Ir diffusion along the coincidence interface of Rh(111) with Ti-terminated TiN(111), matched at 16:13 surface cells, rotated by 13.9°, TiN strained by -0.4% and -0.4% by PBEsol (remark: the same calculation in r2SCAN missed its lab check; an idealized interface; metastable, as the host can rebuild around the defect) → relative energy of the substitutional Ir–vacancy pair on Rh sites, referenced to the most stable Ir state there 1.49 eV